cubic InSb (110) grown on tetragonal Ag₂BaGeS₄ (001) was studied in r²SCAN+rVV10 with HSE06 band edges, where its valence-band offset (film minus the substrate) equals 0.764 eV.
Pca21 CoAsS(010) on Cmc21 SrBi2Ta2O9(100) was studied in r²SCAN+rVV10 with HSE06 band edges, where its valence-band offset (film minus the substrate) equals 2.01 eV and its conduction-band offset (film minus the substrate) equals 0.0583 eV.
Pnnm In4Te3(100) on P63mc MgTe(10-10) was studied in r²SCAN+rVV10 with HSE06 band edges, where its valence-band offset (film minus the substrate) equals 1.31 eV and its conduction-band offset (film minus the substrate) equals -1.34 eV.
monoclinic Al₂O₃ (100) grown on hexagonal K₃As (101̄1) was studied in r²SCAN+rVV10 with HSE06 band edges, where its valence-band offset (film minus the substrate) equals -4.12 eV and its conduction-band offset (film minus the substrate) equals 1.79 eV.
Within r²SCAN+rVV10 with HSE06 band edges, P-31m CdAs2O6(10-10) on R-3m Cs2O(0001) is found to have a valence-band offset (film minus the substrate) of -4.04 eV and a conduction-band offset (film minus the substrate) of -2.08 eV.
Within r²SCAN+rVV10 with HSE06 band edges, cubic SiC₂N₄ (100) grown on rhombohedral RbLuS₂ (0001) is found to have a valence-band offset (film minus the substrate) of -3.34 eV and a conduction-band offset (film minus the substrate) of -1.01 eV.
scheelite-type CaZnF₄ (001) grown on cubic SrN₂O₆ (100) was studied in r²SCAN+rVV10 with HSE06 band edges, where its valence-band offset (film minus the substrate) equals -1.55 eV and its conduction-band offset (film minus the substrate) equals 0.491 eV.
SiO₂ (101) [P4₁2₁2] grown on monoclinic BiO₂ (100) was studied in r²SCAN+rVV10 with HSE06 band edges, where its valence-band offset (film minus the substrate) equals -1.98 eV and its conduction-band offset (film minus the substrate) equals 3.26 eV.